* InPtY2 (space group P4/mmm, #123), (110) face, 7.5 Å thick: rMS-RPBEl WF 3.33 eV
* AlW4Se8 (space group F-43m, #216), (001) face, 15.2 Å thick: MGGAC WF 4.84 eV